Crystal	Space group	Case	Functional	Remark	Result
LaSi<sub>2</sub>	No. 141	randomly distributed Si vacancies, 6.2 per 100 lattice sites, or 9% of the Si sites	LDA on PBEsol geometries	from only one cell	density of states at the Fermi level 0.46 states/(eV atom)
Os	No. 194	self-supporting film (orientation (0001), thickness 1.08 nm), 5 atomic layers, with 7.7 H atoms/nm² adsorbed in an ordered layer on the top face	r²SCAN	-	density of states at the Fermi energy per conductor atom 0.997 states/(eV atom)
TiSi2	Fddd	randomly placed In atoms on Si sites, 2.9 per 100 lattice sites, or 4% of the Si sites	LDA on PBEsol geometries	-	density of states at the Fermi level 0.41 states/(eV atom)
Ni<sub>2</sub>Si	No. 62	self-supporting film (orientation (010), thickness 0.74 nm), 4 atomic layers	r²SCAN	-	density of states at the Fermi level 0.694 states/(eV atom)
W	No. 229	randomly distributed Ru_W substitutional defects, 12.0 per 100 lattice sites	GGA-PBEsol	-	density of states at the Fermi level 0.72 states/(eV atom)
CTa	No. 225	free-standing [111] NW (diameter 0.43 nm), 10 atoms per repeat, as Ta5C5	PBEsol + non-self-consistent spin-orbit coupling on rescaled r2SCAN geometries	partly reconstructed from the ideal cut; run without spin, though it may be magnetic	density of states at the Fermi level 0.330 states/(eV atom)
Al<sub>2</sub>Pt	No. 225	randomly distributed Al vacancies, 5.8 per 100 lattice sites, or 9% of the Al sites	GGA-PBEsol	the lattice partly rebuilt itself on relaxing; a cell changed shape, which a film might not allow	density of states at the Fermi level 0.37 states/(eV atom)
AlRu	No. 221	randomly distributed B interstitials, 11.8 per 100 lattice sites	LDA on PBEsol geometries	-	density of states at the Fermi level 0.25 states/(eV atom)